When the reaction [C5H14NSi]* + HfCp2Me2 → Me* + [C5H14NSi]Hf(C5H5)2Me* (HfCp2Me2 = bis(cyclopentadienyl)dimethylhafnium) at a full inhibitor layer of (dimethylamino)trimethylsilane (bound by SiMe3(NMe2) → SiC5H14N* + ½ H2; 1.9 per nm²) on bare ruthenium(0001) (supercell area 1.57 nm², p_gas = 10 Pa) is calculated with transition-state theory on optB88-vdW//r²SCAN+rVV10 (remark: not checked against measurements; from a constrained structure, not a true saddle; with estimated vibrations), the common logarithm of the forward reaction rate coefficient (per second, from the adsorbed state) at 250 °C is 1.2. When MoF6 adsorbed on a full inhibitor layer of (dimethylamino)trimethylsilane (bound by SiMe3(NMe2) → SiC5H14N* + ½ H2; 2.0 per nm²), less one molecule per cell, on bare W(110) (1.48 nm² cell) is calculated with transition-state theory on r²SCAN+rVV10 (remark: not checked against measurements; with estimated vibrations), the log10 of the prefactor of molecular desorption in s⁻¹ at 400 °C is 16.6.